crystal & space group & method & mean atomic volume [Å^3/atom] \\
\hline
Mo3RuCo2Si3 & P3m1, #156 & DFT (PBEsol) & 14.6 \\